## COH(ads) on Al-terminated CuAl2(001), θ phase
optB88-vdW//rev-vdW-DF2 results
remark: the same calculation in rev-vdW-DF2 missed its lab check
formation energy (against CH4(g), H2O(g) and H2(g)): 1.92 eV

## La,Ga-codoped polar orthorhombic (Pca2_1) Hf0.5Zr0.5O2 with La on 6.25% and Ga on 6.25% of the cation sites and compensating vacancies on 3.12% of the O sites, σ = 0, Hf14Zr14La2Ga2O62 SQS (one configuration), monodomain, direction 1 = longest axis, direction 3 = +P defined from the fluorite structure
DFT (r2SCAN) results
remark: not checked against measurements
piezoelectric constant d33: -1.9 pm/V
piezoelectric constant d31: -2.8 pm/V
piezoelectric constant d32: -2.7 pm/V
piezoelectric constant d15: -3.4 pm/V
piezoelectric constant d24: 5.4 pm/V
piezoelectric constant d33,f of a clamped film (along c): -3.59 pm/V

## single gas-phase pair of neutral Be and Nb atoms, zero of energy at infinitely separated atoms, lowest electronic state obtained
scalar-relativistic MP2 results
remark: not checked against measurements
interaction energy (0.8 Å apart): 84.90 eV
interaction energy (0.9 Å apart): 52.61 eV
interaction energy (1 Å apart): 32.52 eV
interaction energy (1.1 Å apart): 20.31 eV
interaction energy (1.2 Å apart): 13.07 eV
interaction energy (1.3 Å apart): 8.833 eV

## a-InGaO (In:Ga = 1:5), O atom (bonded to 3 Ga; 3.49 Å from the defect) at an O vacancy holding two H (charge +2; as one H on metal and a hydroxyl; the missing O was bonded to 3 Ga; nearest metals Ga at 2.0 Å, Ga at 2.2 Å, Ga at 2.6 Å, Ga at 3.2 Å and Ga at 3.4 Å)
LAK on r2SCAN geometries results
remark: such values missed their lab check; a learned potential made the glass
quadrupole coupling C_Q of ¹⁷O: 6.36 MHz

## Os (#194), freestanding 1.1-nm-thick (11-20)-oriented thin film, conduction along [1-100] at 300 K, 8 atomic planes thick
PBEsol on rescaled r2SCAN geometries results
remark: not checked against measurements; the relaxation wasn't fully converged; functionals differ widely on its moments
ballistic conductance per width (Fermi level shifted by -0.2 eV): 9.74 G₀/nm
ballistic conductance per width (Fermi level shifted by -0.1 eV): 9.89 G₀/nm
ballistic conductance per width (Fermi level shifted by +0.1 eV): 10.8 G₀/nm
ballistic conductance per width (Fermi level shifted by +0.2 eV): 10.1 G₀/nm

## amorphous In-Ga-Zn oxide (In:Ga:Zn = 1:3:6), O atom (bonded to 1 Ga and 3 Zn; 2.69 Å from the defect) at an O vacancy holding one H (charge +1; as H on metal; the missing O was bonded to 1 In, 2 Ga and 1 Zn; nearest metals Ga at 1.8 Å, Zn at 1.9 Å, In at 2.6 Å, Ga at 2.9 Å and Ga at 3.3 Å)
HSE06 on r2SCAN geometries results
remark: such values missed their lab check; a learned potential made the glass; includes a lasting rearrangement of the glass
quadrupole coupling C_Q of ¹⁷O: -2.72 MHz

## the gas-phase dissociative electron attachment e⁻ + Nb(NtBu)Cl3 → Nb(NtBu)Cl2⁻ + Cl
B2GP-PLYP-D3(BJ)//ωB97X-D3(BJ) results
remark: not checked against measurements; a ground state's spin is unsure
thermochemical threshold energy at 0 K: 3.22 eV

## elementary step cyclo[CH(SiH)CHCHCHCH]* → C5H5* + SiH* on C49-TiSi2(021) (Si termination, cell axes a < c < b)
optB88-vdW//rev-vdW-DF2 results
remark: the same calculation in rev-vdW-DF2 missed its lab check
activation barrier from the adsorbed reactant: 0.58 eV

## 3C-SiC (F-43m), Al on C's site, charge +1, 2 unpaired electrons, no free-carrier scattering
PBEsol (partly with r2SCAN force constants) + T-matrix and Boltzmann transport results
remark: the same calculation in r2SCAN missed its lab check on dopants that give free carriers; the defect's scattering is probably a little low; leaves out scattering by the defect's spin or reorientation; may not be converged in the phonon mesh; rough, as its electronic state depends on the k-points; sensitive to a small gap between the defect's levels
lattice thermal conductivity at 300 K (1e17 defects/cm³): 478 W/(m K)
lattice thermal conductivity at 300 K (1e18 defects/cm³): 447 W/(m K)
lattice thermal conductivity at 300 K (1e19 defects/cm³): 332 W/(m K)
lattice thermal conductivity at 300 K (1e20 defects/cm³): 169 W/(m K)

## the aqueous cleavage of the Si-N bond of Si(NH2)2F-NHSiH3 (a cluster model of silicon nitride) by water (helped by H2SO4), 3 further explicit waters, etchant at 1 mol/L, its parts already together, associative path
PBE0-D3(BJ)/SMD//B3LYP-D4 results
remark: this method missed its lab check; in ωB97M-V/SMD it lies below a neighboring minimum, so is no barrier from that side
Gibbs energy of the first transition state relative to the separated reactants (Si-O forms, 25 °C): 0.0 kJ/mol
Gibbs energy of the fourth transition state relative to the separated reactants (H transfer, 25 °C): -69.2 kJ/mol
Gibbs energy of the eighth transition state relative to the separated reactants (H transfer, 25 °C): -98.6 kJ/mol

## one Rh atom on free-standing monolayer 1H-MoS2 with two neighbouring S vacancies in the upper face
RPBE on r2SCAN+rVV10 geometries results
remark: not checked against measurements
barrier to pass through the sheet from where it lands (from above): 3.19 eV
barrier to pass through the sheet from where it lands (from below): 1.70 eV

## unimolecular decomposition of the free CH2Cl cation to Cl + CH2⁺
ωB97M-V//ωB97X-D3(BJ) results
remark: not checked against measurements
dissociation energy at 0 K: 5.71 eV

## clean Co(0001) surface, reaction Ru(tmm)(CO)3 → Ru(tmm)(CO)2* + CO* (Ru(tmm)(CO)3 = tricarbonyl(trimethylenemethane)ruthenium) at a full inhibitor layer of butanethiol (bound by BuSH → C4H9S* + ½ H2; 6.1 per nm²), at a gas pressure of 10 Pa, in a 1.47 nm² simulation cell
transition-state theory on r2SCAN+rVV10 results
remark: not checked against measurements; from a constrained structure, not a true saddle; other bonds change too; the inhibitors move aside, over an unknown barrier; the top may be a constrained point on the way into the layer; with estimated vibrations
log10 of the prefactor of the reaction from the adsorbed state in s⁻¹ (250 °C): 12.5
log10 of the rate constant of the reaction from the adsorbed state in s⁻¹ (250 °C): -51.3

## tetragonal (P42/nmc) HfO2 with Y on 6.25% of the cation sites and F on 3.12% of the anion sites, stress-free, one quasi-random Hf30Y2O62F2 cell
DFT (PBEsol) results
remark: the same calculation in r2SCAN+rVV10 missed its lab check; the tetragonal cell is distorted, and is tetragonal only on average
energy relative to the polar Pca21 phase: 62.8 meV per formula unit

## gaseous RuCl2(CO), name: carbonyldichlororuthenium
r2SCAN-D4//ωB97X-D3(BJ) results
remark: not checked against measurements; a ground state's spin is unsure
adiabatic ionization energy: 9.07 eV

## Ti(NH3)Cl3(a) → Ti(NH2)Cl3(a) + H(a) on TiN(100)-N/Ti
harmonic transition-state theory on optB88-vdW//rev-vdW-DF2 results
remark: the same calculation in rev-vdW-DF2 missed its lab check on barriers
log10 of the forward rate constant in s⁻¹ (200 °C): 7.8
log10 of the forward rate constant in s⁻¹ (300 °C): 8.5
log10 of the forward rate constant in s⁻¹ (400 °C): 9.1
log10 of the backward rate constant in s⁻¹ (300 °C, per site at unit coverages): 1.9

## elementary step CH2ICHO* + * → CH2ICH* + O* on Ru(0001)
r2SCAN+rVV10//rev-vdW-DF2 results
remark: the same calculation in rev-vdW-DF2 missed its lab check; further bonds break past the saddle
activation barrier from the adsorbed reactant: 1.61 eV
energy of the transition state relative to the gas-phase reactant: -0.87 eV

## (001)-oriented ferroelectric BaTiO3 film (P4mm) sandwiched between short-circuited cobalt-terminated CoAl(001) electrodes, monodomain ferroelectric of 17 cation planes with BaO terminations, CsCl-type CoAl epitaxially strained to it, atomically sharp interfaces
PBEsol on r2SCAN+rVV10 geometries results
remark: the same calculation in HSE06 missed its lab check; sensitive to spin; carriers spilled into the film in r2SCAN+rVV10, so barriers and fields reflect a pinned band edge, not the interface
electron barrier (interface that the polarization points away from): 0.41 eV
electron barrier (interface that the polarization points toward): -0.20 eV
hole barrier (interface that the polarization points away from): 1.40 eV
hole barrier (interface that the polarization points toward): 2.01 eV

## CH3O adlayer on the Mo(321) surface, slab cell with a surface area of 1.11 nm²
rev-vdW-DF2 results
remark: the surface itself rearranges; at best metastable in rev-vdW-DF2; a forced packing, past saturation
work function (14.4 per nm²): 2.88 eV
mean Bader charge per adsorbate (14.4 per nm²): -0.61 e

## ordered Hf0.5Zr0.5O2 (#2), W_Zr, atomically ordered alloy, each species in equilibrium with its pure elemental phase
rev-vdW-DF2 with HSE06 band edges results
remark: not checked against measurements
formation energy with Fermi level in mid gap: 4.71 eV
most stable charge with Fermi level in mid gap: 2 e

## native oxide of tungsten, modeled as amorphous WO3 with 4.1 OH per nm², reaction MoCl5 → MoCl4* + Cl* at a full inhibitor layer of bis(dimethylamino)dimethylsilane (bound by SiMe2(NMe2)2 + 2 H* → SiC4H13N* + C2H7N; 2.0 per nm²), in-plane cell area 1.46 nm²
r2SCAN+rVV10 results
remark: not checked against measurements; from a constrained structure, not a true saddle; one patch of a glass that a learned potential made; other bonds change too; the reference layer relaxed to a lower form
transition-state energy (relative to the separated reactants): -0.38 eV
shift of the transition-state energy by the inhibitor (inhibited less uninhibited surface, each at its best site): 0.36 eV

## a-SiOC (9 at.% C, H-free, Si42C10O64 supercell), one CO molecule, migration bottleneck of one amorphous cell, 6 Si, 1 C and 5 O in the ring, nearest atom of the unperturbed glass 1.78 Å from the centre, shortest contact C···O = 2.30 Å
r2SCAN+rVV10 results
remark: not checked against measurements; the glass is a bond-switching model; for the intact gas, which may also react with the glass
barrier to permeation (highest point of the easiest path through the glass, relative to the free gas): 2.50 eV
barrier to diffusion (highest point of the easiest path through the glass, relative to the lowest site): 2.85 eV
zero-point correction to the barrier to permeation: 0.07 eV

## otherwise clean silicon (001)-2×1 surface with one phosphorus atom just beneath the site, reaction GeH3* → GeH2* + H* (decomposition of an adsorbed fragment; the group's H moves to a surface Si atom that is three or more bonds from its site, and its Ge atom bonds to a surface Si atom that is two bonds from its site) at the two atoms of one dimer (Si-GeH3 and Si-H), in-plane supercell area 2.36 nm²
r2SCAN+rVV10 results
remark: this method missed its lab check on barriers; a bare dimer is flat rather than buckled in some state; its electronic state is in doubt
activation barrier: 0.63 eV
reverse barrier: 1.74 eV

## (010)-oriented YF3 surface, reaction Y* + 3 F* + SiH4(g) → Y vacancy + YHF2(g) + SiH3F(g) at a top Y atom (originally bonded to 8 F), 1.66 nm² slab cell
RPBE//r2SCAN+rVV10 results
remark: r2SCAN+rVV10 missed its lab check on which materials etch
overall reaction energy per atom removed: 4.82 eV